the first transition state in the aqueous cleavage of the Si-Si bond of SiH2-SiH2 in the ring SiH2(SiH2)3 (a cluster model of amorphous silicon) by HF2⁻ (3 further explicit waters, etchant at 1 mol/L, associative path; at this point: Si-F forms) was studied in B3LYP-D4/C-PCM, where its Si-Si bond distance (bond to the leaving group) equals 2.362 Å, its imaginary-mode frequency ν_i (magnitude) equals 100 cm^-1, its incipient Si–F bond length equals 2.184 Å and its angle between the forming bond and the leaving-group bond equals 90 deg.
Within B3LYP-D4/C-PCM, the intermediate in the aqueous oxidation of the Si-Si bond of Si(OH)3-SiH3 (a cluster model of silicon) by H2O2 with HF (3 further explicit waters, etchant at 1 mol/L, its parts already together, multistep oxidation; at this point: adduct) is found to have a Si-Si bond distance (bond to the leaving group) of 2.374 Å.
the gas-phase reaction RuO4 + Si(OH)3(Si(OH)3) → RuO2(OSi(OH)3)2 (second reactant: a molecular model of an oxygen vacancy, which is an Si-Si bond; surface modeled: silica) was studied in ωB97X-D3(BJ), where its interatomic distance across the former Si–Si bond in the product equals 3.97 Å, its Si–Si Mayer bond order in the product (cleaved bond) equals 0.00, its Si-O distance (shorter new bond in the product) equals 1.65 Å, its Si-O Mayer bond order (shorter new bond in the product) equals 0.99, its Si-O distance (longer new bond in the product) equals 1.66 Å and its Si-O Mayer bond order (longer new bond in the product) equals 1.05.
the third intermediate in the aqueous cleavage of the Si-Si bond of SiF-Si under the dimer of a nine-atom cage cut from Si(100) and capped with H (a cluster model of silicon) by HF2⁻ (3 further explicit waters, etchant at 1 mol/L, associative path; at this point: with the bond broken and a new group on the center) was studied in B3LYP-D4/C-PCM, where its Si-Si bond distance (bond to the leaving group) equals 6.631 Å.